First-principles data

Task: estimate the r2SCAN result for Al8CoPtNi2 [C2/m].
Answer: mean distance from Pt to its 12 nearest neighbours 2.647 Å and mean distance from Co to its 12 nearest neighbours 2.587 Å

Q: What does r2SCAN give for Ni2PtRu3W2 [Fmmm]?
A: The mean distance from Pt to its 12 nearest neighbours is 2.675 Å.

Q: What does PBEsol give for Au9NiPt2 [C2/m]?
A: The mean distance from Pt to its 12 nearest neighbours is 2.807 Å and the mean distance from Ni to its 12 nearest neighbours is 2.798 Å.